HSE06+D3(BJ) run on CuC2NH2Br (P-1) finished: calculated band-gap energy = 2.21 eV
HISS+SOC run on Cu2GeS3TeZn (Cm), +1.5% shear strain between [001] and [010] finished: calculated band-gap energy = 1.73 eV